First-principles data

Ru3ZnSiGe [#139] by BEEF-vdW -> formation enthalpy -0.3 eV/atom
AuGaSSe [P63mc] by r2SCAN+D3(BJ)-ATM -> formation enthalpy -0.1 eV/atom
BeHgSn2As4 [I-4] by r2SCAN meta-GGA -> formation enthalpy -0.1 eV/atom
In2Al2PAs3 [#8] by HSE06 hybrid DFT -> formation enthalpy -0.5 eV/atom
ZnAl2ZrN4 [#6] by HSE06 hybrid DFT -> formation enthalpy -1.1 eV/atom
IrAsTe [#31] by rSCAN -> formation enthalpy -0.5 eV/atom
CsRb2Na3Bi2 [#166] by PBEsol+D3(BJ) -> formation enthalpy -0.4 eV/atom
In3Ga2As2Sb3 [#160] by DFT (PBEsol) -> formation enthalpy -0.1 eV/atom
NbCoP [P-62m] by DFT-LDA (remark: doubtful: it includes the strain energy of another functional's geometry) -> formation enthalpy -0.9 eV/atom
CsRb5OTe2 [Cm] by r2SCAN meta-GGA -> formation enthalpy -1.2 eV/atom
CaZnSbH [#166] by N12 -> formation enthalpy -0.4 eV/atom
Y3AsBi2 [#164] by r2SCAN meta-GGA -> formation enthalpy -1.3 eV/atom
WRuIr2 [Amm2] by DFT (PBEsol) -> formation enthalpy -0.3 eV/atom
Sr2Pt2InSi [#99] by r2SCAN meta-GGA -> formation enthalpy -0.8 eV/atom
Ir2AuZn4 [#65] by r2SCAN+SOC -> formation enthalpy -0.3 eV/atom
HfCuSn [F-43m] by SCAN -> formation enthalpy -0.3 eV/atom